First-principles data

1. ligand redistribution SiF₄(g) + SiH₃N(CH₃)₂(g) → SiF₃N(CH₃)₂(g) + SiH₃F(g): PBE0-D3(BJ)//ωB97X-D3(BJ) (remark: not checked against measurements) ΔH of reaction at 298 K -12.9 kJ mol⁻¹
2. SiH(CH₂)(CH₃)₂ + H₂ abstraction channel of the gas-phase H + SiH(CH₃)₃ reaction: PW6B95-D3(BJ)//ωB97X-D3(BJ) ΔH of reaction at 298 K -9.5 kJ mol⁻¹
3. gas-phase protolysis Ir(EtCp)(cod) + HCl → Ir(cod)Cl + EtCpH, EtCpH: 1-ethylcyclopentadiene, cod: 1,5-cyclooctadiene: r²SCAN-D4//ωB97X-D3(BJ) (remark: the same calculation in ωB97M-V missed its lab check on transition metals' reaction enthalpies) ΔH of reaction at 298 K 91.6 kJ mol⁻¹
4. the gas-phase reaction MoF6 → MoF5 + F: ωB97M(2)//PBE0-D3(BJ) molar reaction enthalpy at 298 K 365.6 kJ mol⁻¹
5. gas-phase reaction InMe2(dmp) + H2O → InMe2(OH) + NMe2Pr, dmp: 3-dimethylaminopropyl: CCSD(T)//PBE0-D3(BJ) (remark: not checked against measurements) enthalpy change of the reaction at 298 K 6.2 kJ mol⁻¹
6. the gas-phase oxidative addition RhCp + CH3OH → RhH(CH3O)Cp: CCSD(T)//ωB97X-D3(BJ) (remark: the same calculation in ωB97M-V missed its lab check on transition metals' reaction enthalpies) ΔH of reaction at 298 K -132.3 kJ mol⁻¹
7. gas-phase reaction Ga(NEtMe)3 → Ga(NHMe)(NEtMe)2 + C2H4: r²SCAN-D4//PBE0-D3(BJ) (remark: not checked against measurements) enthalpy change of the reaction at 298 K 83.0 kJ mol⁻¹
8. the gas-phase reaction WOF4 → WF4 + O: ωB97M(2)//PBE0-D3(BJ) (remark: not checked against measurements) molar reaction enthalpy at 298 K 695.9 kJ mol⁻¹